First-principles data

We ran DFT-r2SCAN on orthorhombic Ba2ZnO2Cl2 (Cmce, orthorhombic) and found that its ρ_calc is 5.04 g/cc, its energy relative to competing phases is 17 meV per atom and its E_coh is 4.54 eV atom⁻¹.
We ran r2SCAN+U on monoclinic Fe3O2(BO3) (P2/m, monoclinic) and found that its ρ_calc is 4.75 g/cc and its energy relative to competing phases is -22 meV per atom. When Fe3O2(BO3) (paigeite, Pbam) is measured, the density is 4.7 g/cm³.